First-principles data

the aqueous cleavage of the Si-N bond of SiH2(NH2)-NHSiH3 (a cluster model of hydrogen-rich nitride or polysilazane) by water, 3 further explicit waters, in pure water, associative path | PBE0-D3(BJ)/SMD//B3LYP-D4 (remark: this method missed its lab check) | G_rel of the reactant complex (RC) at 25 °C, with the infinitely separated reactants set to zero: 11.1 kJ/mol | ΔG_TS1 relative to the sum of the isolated reactants (Si–O bond making, T = 25 °C): 74.3 kJ/mol | Gibbs free energy at 25 °C of adduct intermediate Int1 referenced to the infinitely separated reactants: -14.0 kJ/mol | free energy of the hydrogen-transfer transition state TS2 with respect to the isolated reactants at 25 °C: 17.2 kJ/mol | Gibbs free energy of the second intermediate (adduct) relative to the separated reactants at 25 °C: 15.5 kJ/mol | G_rel of the 3rd intermediate (adduct, T = 25 °C, zero at isolated reactants): -1.6 kJ/mol